Simulation summary

Compound & System & Method & Remark & Mean length of the stretching bonds [Å] & Cartesian force constant between the bond's two atoms (along the bond) [eV/Å²] & Share of the named motion in the band [%] \\
\hline
a-SiO$_{2}$ surface at a coverage of 4.1 OH/nm² & band of the antisymmetric Si-O stretch of OH bonded to Si (mixed with the bend of OH bonded to Si; Si-O stretch of OH bonded to Si; one mode per cell), 1.5 nm² surface cell & r2SCAN+rVV10 & one small patch, and a learned potential made the glass & 1.604 & 30.4 & 32 \\